Calculated properties

| Formula | Case | Method | Remark | Result |
|---|---|---|---|---|
| Mn-doped InP (F-43m, 6.1×10²⁰ cm⁻³, 3.12% of In sites substituted) | periodic neutral dopants, r2SCAN+rVV10 lattice of the undoped material, dopant site symmetry -43m, SOC not included | r²SCAN | not checked against measurements | shift on doping of the lowest level into which the valence band edge splits (majority spin) -0.453 eV; spectral weight of the lowest level into which the valence band edge splits (majority spin) 18 %; shift on doping of the second-lowest level into which the valence band edge splits (majority spin) 0.231 eV; spectral weight of the second-lowest level into which the valence band edge splits (majority spin) 81 % |
| 2H-MoS2 (P63/mmc) with Fe on 4.17% of the Mo sites (7.7×10²⁰ cm⁻³) | bulk layered crystal, periodic array of neutral dopants, at the undoped r2SCAN+rVV10 lattice, site symmetry mm2, no spin-orbit coupling | r2SCAN on r2SCAN+rVV10 geometries | not checked against measurements; another form is close in energy, and other methods may prefer it | shift on doping of the lowest level into which the valence band edge splits (majority spin) -0.402 eV; spectral weight of the lowest level into which the valence band edge splits (majority spin) 21 %; shift on doping of the second-lowest level into which the valence band edge splits (majority spin) 0.039 eV; spectral weight of the second-lowest level into which the valence band edge splits (majority spin) 70 % |
| GaN (P63mc) with P on 2.78% of the N sites (1.2×10²¹ cm⁻³) | periodic array of neutral dopants, at the undoped r2SCAN lattice, no spin-orbit coupling | TASK on r2SCAN geometries | not checked against measurements | shift on doping of the lowest level into which the valence band edge splits -0.243 eV; spectral weight of the lowest level into which the valence band edge splits 43 %; shift on doping of the second-lowest level into which the valence band edge splits 0.332 eV; spectral weight of the second-lowest level into which the valence band edge splits 53 % |
| GaAs (F-43m) with F on 6.25% of the As sites (1.4×10²¹ cm⁻³) | periodically repeated neutral impurities of C<sub>2v</sub> symmetry, r2SCAN lattice of the pure host, spin-orbit coupling not included | LAK on r2SCAN geometries | not checked against measurements; the host is distorted throughout the cell | shift on doping of the lowest level into which the valence band edge splits -0.285 eV; spectral weight of the lowest level into which the valence band edge splits 47 %; shift on doping of the second-lowest level into which the valence band edge splits 0.037 eV; spectral weight of the second-lowest level into which the valence band edge splits 28 % |
| Cd-doped SiGe (F-43m, 3.7×10²⁰ cm⁻³, 1.56% of Ge sites substituted) | ordered alloy supercell, periodic charge-neutral doping, pristine r2SCAN lattice constants, SOC not included | LAK on r2SCAN geometries | not checked against measurements; its carriers are neither clearly free nor bound; the valence band edge is ill-defined | shift on doping of the lowest level into which the valence band edge splits (minority spin) -0.229 eV; spectral weight of the lowest level into which the valence band edge splits (minority spin) 50 %; shift on doping of the second-lowest level into which the valence band edge splits (minority spin) 0.376 eV; spectral weight of the second-lowest level into which the valence band edge splits (minority spin) 48 % |
| P-4m2 Si<sub>3</sub>Ge with 7.5×10²⁰ Zn atoms/cm³ occupying 6.25% of the Ge positions | ordered alloy supercell, periodic charge-neutral doping, pristine r2SCAN lattice constants, SOC not included | HSE06 on r2SCAN geometries | not checked against measurements | shift on doping of the lowest level into which the valence band edge splits -0.687 eV; spectral weight of the lowest level into which the valence band edge splits 15 %; shift on doping of the second-lowest level into which the valence band edge splits 0.327 eV; spectral weight of the second-lowest level into which the valence band edge splits 83 % |
| MgZnO2 (Pmc21) with Nb on 12.5% of the Zn sites (2.6×10²¹ cm⁻³) | ordered alloy, periodic array of neutral dopants, at the undoped r2SCAN lattice, site symmetry m, no spin-orbit coupling | HSE06 on r2SCAN geometries | not checked against measurements; the host is distorted throughout the cell; another form is close in energy, and other methods may prefer it | shift on doping of the lowest level into which the valence band edge splits (majority spin) -0.504 eV; spectral weight of the lowest level into which the valence band edge splits (majority spin) 17 %; shift on doping of the second-lowest level into which the valence band edge splits (majority spin) -0.110 eV; spectral weight of the second-lowest level into which the valence band edge splits (majority spin) 48 % |
| cubic BN (F-43m) with C on 3.12% of the N sites (2.7×10²¹ cm⁻³) | periodic array of neutral dopants, at the undoped r2SCAN lattice, site symmetry -43m, no spin-orbit coupling | LAK on r2SCAN geometries | not checked against measurements; another form is close in energy, and other methods may prefer it | shift on doping of the lowest level into which the valence band edge splits -1.002 eV; spectral weight of the lowest level into which the valence band edge splits 15 %; shift on doping of the second-lowest level into which the valence band edge splits 0.368 eV; spectral weight of the second-lowest level into which the valence band edge splits 85 % |
| γ-polytype InSe (R3m) where P occupies 2% of the Se sites, dopant density 3.4 × 10²⁰ cm⁻³ | bulk layered, fixed cell of the undoped crystal (r2SCAN+rVV10), periodic neutral dopants, lower-half site (along z) with 3 In nearest neighbors, 3m site, SOC excluded | TASK on r2SCAN+rVV10 geometries | not checked against measurements; another form is close in energy, and other methods may prefer it | shift on doping of the lowest level into which the valence band edge splits -0.504 eV; spectral weight of the lowest level into which the valence band edge splits 9 %; shift on doping of the second-lowest level into which the valence band edge splits 0.101 eV; spectral weight of the second-lowest level into which the valence band edge splits 91 % |
| α-Ga<sub>2</sub>O<sub>3</sub>:In (R-3c) with In_Ga on 3.12% of Ga sites, 1.3×10²¹ cm⁻³ | periodically repeated neutral dopants, lattice constants fixed at the undoped r2SCAN values, no SOC | HSE06 on r2SCAN geometries | not checked against measurements | shift on doping of the lowest level into which the valence band edge splits -0.072 eV; spectral weight of the lowest level into which the valence band edge splits 16 %; shift on doping of the second-lowest level into which the valence band edge splits 0.018 eV; spectral weight of the second-lowest level into which the valence band edge splits 78 % |
| Mg-doped SiGe (F-43m, 3.7×10²⁰ cm⁻³, 1.56% of Si sites substituted) | ordered alloy supercell, periodic charge-neutral doping, pristine r2SCAN lattice constants, SOC not included | LAK on r2SCAN geometries | not checked against measurements; its carriers are neither clearly free nor bound; the valence band edge is ill-defined | shift on doping of the lowest level into which the valence band edge splits (minority spin) -0.221 eV; spectral weight of the lowest level into which the valence band edge splits (minority spin) 48 %; shift on doping of the second-lowest level into which the valence band edge splits (minority spin) 0.332 eV; spectral weight of the second-lowest level into which the valence band edge splits (minority spin) 50 % |
| Tl-doped diamond (Fd-3m) with [Tl] = 2.8×10²¹ cm⁻³ (1.56 at.% on C sites) | periodically repeated neutral dopants, lattice constants fixed at the undoped r2SCAN values, no SOC | LAK on r2SCAN geometries | not checked against measurements; the valence band edge is ill-defined | shift on doping of the lowest level into which the valence band edge splits (majority spin) -0.691 eV; spectral weight of the lowest level into which the valence band edge splits (majority spin) 63 %; shift on doping of the second-lowest level into which the valence band edge splits (majority spin) 1.304 eV; spectral weight of the second-lowest level into which the valence band edge splits (majority spin) 30 % |
| Ge-doped diamond (Fd-3m) with [Ge] = 2.8×10²¹ cm⁻³ (1.56 at.% on C sites) | periodically repeated neutral dopants, lattice constants fixed at the undoped r2SCAN values, no SOC | r²SCAN | not checked against measurements | shift on doping of the lowest level into which the valence band edge splits -1.711 eV; spectral weight of the lowest level into which the valence band edge splits 8 %; shift on doping of the second-lowest level into which the valence band edge splits 0.208 eV; spectral weight of the second-lowest level into which the valence band edge splits 89 % |
| In<sub>2</sub>O<sub>3</sub> (cubic, Ia-3) with 4.17% I occupancy of the O sublattice (1.9×10²¹ cm⁻³) | periodically repeated neutral dopants, lattice constants fixed at the undoped r2SCAN values, no SOC | LAK on r2SCAN geometries | not checked against measurements | shift on doping of the lowest level into which the valence band edge splits -0.187 eV; spectral weight of the lowest level into which the valence band edge splits 14 %; shift on doping of the second-lowest level into which the valence band edge splits -0.097 eV; spectral weight of the second-lowest level into which the valence band edge splits 9 %; shift on doping of the third-lowest level into which the valence band edge splits -0.029 eV; spectral weight of the third-lowest level into which the valence band edge splits 49 % |